Calculated properties

AM05 gives a (010)-oriented NbWAl6 surface (space group C2/m) (9.7 Å film) (remark: doubtful: it includes the strain energy of another functional's geometry) a specific surface energy of 2.1 J m-2.
WC gives YScNb2Ge2 (space group P4mm) an electronic DOS in a window of about ±0.4 eV centered on the Fermi energy of 0.811 states/eV per atom.
HSE gives a neutral missing germanium atom (site 3 of 6) in SnGe6 (space group R-3m) (42-atom cell) an electronic DOS in a window of about ±0.4 eV centered on the Fermi energy of 0.126 states/eV per atom.
rVV10 predicts that a neutral S vacancy (site 8 of 8) in Hf2ZrTiS8 (space group P3m1) (36-atom cell) (remark: doubtful) has a theoretical largest E_g near the Fermi energy of 0.366 eV.
rev-vdW-DF2 predicts that HfSc2Ru2Ga (space group I4/mmm) (remark: doubtful: it includes the strain energy of another functional's geometry) has an enthalpy of formation of -0.7 eV/atom.
r²SCAN predicts that Br substituting for Te (6-fold site) in AgTeO3 (space group P21/m) (1 in 8) has a cell parameter a of 5.501 Å, a lattice constant b of 7.505 Å, a c lattice constant of 7.002 Å, a doped-site bond distance d_avg, averaged over the 6 nearest neighbours of 2.094 Å and a volume change per atom of 1.339 %.
rMS-RPBEl predicts that a neutral bismuth-on-titanium antisite defect in CuTi2Bi3 (space group P-4m2) (24-atom cell, from the pure elements) (remark: doubtful: it includes the strain energy of another functional's geometry) has a formation energy of 1.4 eV.
r²SCAN predicts that cubic perovskite strontium metasilicate has a cell parameter a of 3.662 Å, a mass density of 5.534 g/cm³, an avg. NN distance r_NN of 1.983 Å and an average distance between O and its 2 nearest neighbours of 1.831 Å. Experiment gives SrSiO3 (hexagonal SrSiO3) a density of 3.65 g/cm³ (single crystal).